Calculated properties

clean TiN (100) facet, reaction Mo(PhEt)2 → Mo(PhEt)* + PhEt* (Mo(PhEt)2 = bis(ethylbenzene)molybdenum) at a full inhibitor layer of butylphosphonic acid (bound by BuPO3H2 → PC4H10O3* + ½ H2; 5.6 per nm²), less one molecule per cell,, 1.78 nm² cell, gas at 10 Pa by transition-state theory on optB88-vdW//r²SCAN+rVV10 (remark: not checked against measurements; a structure isn't fully relaxed; a surface atom is drawn up, over an unknown barrier; from a constrained structure, not a true saddle; its electronic state is in doubt; the final products' energy is unknown; the top may be a constrained point on the way into the layer; with estimated vibrations) -> log10 of the net rate per site in s⁻¹, ignoring competing reactions (150 °C) -90.5, log10 of the net rate per site in s⁻¹, ignoring competing reactions (250 °C) -73.6, log10 of the net rate per site in s⁻¹, ignoring competing reactions (350 °C) -62.0
bare Ru(0001), reaction [C7H5O]* + Ru(EtCp)2 → EtCp* + [C7H5O]Ru(EtCp)* (Ru(EtCp)2 = bis(ethylcyclopentadienyl)ruthenium) at a full inhibitor layer of benzaldehyde (bound by benzaldehyde → C7H5O* + ½ H2; 2.5 per nm²), less one molecule per cell,, 1.57 nm² cell, gas at 10 Pa by transition-state theory on optB88-vdW//r²SCAN+rVV10 (remark: not checked against measurements; the product can fall back, so it assumes a further step that takes 1 s; with estimated vibrations) -> log10 of the net rate per site in s⁻¹, ignoring competing reactions (150 °C) -23.7, log10 of the net rate per site in s⁻¹, ignoring competing reactions (250 °C) -21.5, log10 of the net rate per site in s⁻¹, ignoring competing reactions (350 °C) -20.4
amorphous Si3N4 with 4.3 NH2 and 4.3 NH per nm², reaction Ru(tmm)(CO)3 → Ru(tmm)(CO)2* + CO (Ru(tmm)(CO)3 = tricarbonyl(trimethylenemethane)ruthenium) at a full inhibitor layer of benzenethiol (bound by PhSH + NH2* → C6H5S* + NH3; 3.4 per nm²), less one molecule per cell,, 1.16 nm² cell, gas at 10 Pa by transition-state theory on rev-vdW-DF2//r²SCAN+rVV10 (remark: not checked against measurements; an unconfirmed saddle; its edge-sharing tetrahedra may be unusually reactive; one patch of a glass that a learned potential made; the slab has a lower form; with estimated vibrations) -> log10 of the net rate per site in s⁻¹, ignoring competing reactions (150 °C) -21.2, log10 of the net rate per site in s⁻¹, ignoring competing reactions (250 °C) -17.2, log10 of the net rate per site in s⁻¹, ignoring competing reactions (350 °C) -14.4
a-SiO2 slab with 4.1 surface OH per nm², reaction [C4H9O3P]H* + MoO2Cl2 → [C4H9O3P]MoO2Cl* + HCl at a full inhibitor layer of butylphosphonic acid (bound by BuPO3H2 + OH* → PC4H10O3* + H2O; 3.4 per nm²), 1.45 nm² cell, gas at 10 Pa by transition-state theory on rev-vdW-DF2//r²SCAN+rVV10 (remark: not checked against measurements; a chelated product may be lower; one patch of a glass that a learned potential made; the slab has a lower form; with estimated vibrations) -> log10 of the net rate per site in s⁻¹, ignoring competing reactions (250 °C) 1.0, log10 of the net rate per site in s⁻¹, ignoring competing reactions (400 °C) 0.7, log10 of the net rate per site in s⁻¹, ignoring competing reactions (550 °C) 0.5
a-Al2O3 slab with 7.2 surface OH per nm², reaction [C6H5O]* + MoCl5 → Cl* + [C6H5O]MoCl4 at a full inhibitor layer of phenol (bound by phenol + OH* → C6H5O* + H2O; 3.6 per nm²), 1.11 nm² cell, gas at 10 Pa by transition-state theory on optB88-vdW//r²SCAN+rVV10 (remark: not checked against measurements; from a constrained structure, not a true saddle; one patch of a glass that a learned potential made; the constraint may raise the top; the products lie above the transition state; the slab has a lower form; with estimated vibrations) -> log10 of the net rate per site in s⁻¹, ignoring competing reactions (250 °C) -3.8, log10 of the net rate per site in s⁻¹, ignoring competing reactions (400 °C) -3.5, log10 of the net rate per site in s⁻¹, ignoring competing reactions (550 °C) -3.3
clean (110) facet of W, reaction [C4H10O3P]H* + Hf(NMe2)4 → [C4H10O3P]Hf(NMe2)3* + HNMe2 (Hf(NMe2)4 = tetrakis(dimethylamido)hafnium) at a full inhibitor layer of butylphosphonic acid (bound by BuPO3H2 → PC4H10O3* + ½ H2; 5.4 per nm²), 1.48 nm² cell, gas at 10 Pa by transition-state theory on r²SCAN+rVV10 (remark: not checked against measurements; from a constrained structure, not a true saddle; the final products' energy is unknown; with estimated vibrations) -> log10 of the net rate per site in s⁻¹, ignoring competing reactions (150 °C) -56.3, log10 of the net rate per site in s⁻¹, ignoring competing reactions (250 °C) -46.9, log10 of the net rate per site in s⁻¹, ignoring competing reactions (350 °C) -40.4
clean (111) facet of Cu, reaction [C4H9S]* + Zr(NMe2)4 → NMe2* + [C4H9S]Zr(NMe2)3 (Zr(NMe2)4 = tetrakis(dimethylamido)zirconium) at a full inhibitor layer of butanethiol (bound by BuSH → C4H9S* + ½ H2; 6.1 per nm²), less one molecule per cell,, 1.48 nm² cell, gas at 10 Pa by transition-state theory on rev-vdW-DF2//r²SCAN+rVV10 (remark: not checked against measurements; a higher saddle may lie on the way; a surface atom is drawn up, over an unknown barrier; an inhibitor lifts off the surface, over an unknown barrier; from a constrained structure, not a true saddle; the separated products may be too high; the true top may be higher; with estimated vibrations) -> log10 of the net rate per site in s⁻¹, ignoring competing reactions (150 °C) -29.6, log10 of the net rate per site in s⁻¹, ignoring competing reactions (250 °C) -24.8, log10 of the net rate per site in s⁻¹, ignoring competing reactions (350 °C) -21.5
clean (110) facet of Mo, reaction Ru(tmm)(CO)3 → Ru(tmm)(CO)3* (between the inhibitors; Ru(tmm)(CO)3 = tricarbonyl(trimethylenemethane)ruthenium) at a full inhibitor layer of ethanol (bound by EtOH → C2H5O* + ½ H2; 5.9 per nm²), 1.54 nm² cell, gas at 10 Pa by transition-state theory on optB88-vdW//r²SCAN+rVV10 (remark: not checked against measurements; from a constrained structure, not a true saddle; the inhibitors move aside, over an unknown barrier; the top may be a constrained point on the way into the layer; with estimated vibrations) -> log10 of the net rate per site in s⁻¹, ignoring competing reactions (150 °C) -12.4, log10 of the net rate per site in s⁻¹, ignoring competing reactions (250 °C) -10.6, log10 of the net rate per site in s⁻¹, ignoring competing reactions (350 °C) -9.2
amorphous HfO2 with 6.7 OH per nm², reaction [C6H5S]* + HfCp(NMe2)3 → NMe2* + [C6H5S]Hf(C5H5)(NMe2)2 (HfCp(NMe2)3 = (cyclopentadienyl)tris(dimethylamido)hafnium) at a full inhibitor layer of benzenethiol (bound by PhSH + OH* → C6H5S* + H2O; 4.2 per nm²), 1.19 nm² cell, gas at 10 Pa by transition-state theory on HSE06-D3(BJ)//r²SCAN+rVV10 (remark: not checked against measurements; a higher saddle may lie on the way; from a constrained structure, not a true saddle; one patch of a glass that a learned potential made; with estimated vibrations) -> log10 of the net rate per site in s⁻¹, ignoring competing reactions (150 °C) -37.7, log10 of the net rate per site in s⁻¹, ignoring competing reactions (250 °C) -31.9, log10 of the net rate per site in s⁻¹, ignoring competing reactions (350 °C) -27.9
dimerized Si(100)-(2×1) surface saturated with one Cl atom per dimer atom, reaction Cl* + MoO2Cl2 → MoO2Cl3* (bound by one of its O in the place of that Cl), 1.18 nm² cell, gas at 10 Pa by transition-state theory on rev-vdW-DF2//r²SCAN+rVV10 (remark: this method missed its lab check on sticking probabilities; the product can fall back, so it assumes a further step that takes 1 s; with estimated vibrations) -> log10 of the net rate per site in s⁻¹, ignoring competing reactions (150 °C) -11.6, log10 of the net rate per site in s⁻¹, ignoring competing reactions (250 °C) -12.1, log10 of the net rate per site in s⁻¹, ignoring competing reactions (350 °C) -12.4, log10 of the net rate per site in s⁻¹, ignoring competing reactions (450 °C) -12.6